DFT results

Q: What does PET-MAD-S 1.6 (machine-learned potential) give for SrPdO3 (P63mc)?
A: The bulk elastic modulus is 75 GPa.

Task: estimate the HISS+SOC result for silver zinc iodide (Ag2ZnI4) (I-4).
Answer: bulk elastic modulus 13 GPa

Task: estimate the PBEsol result for Na2In2TeSe3 (C2).
Answer: bulk elastic modulus 22 GPa

Q: What does PBEsol give for CaNiSi2 (R-3m)?
A: The bulk elastic modulus is 91 GPa.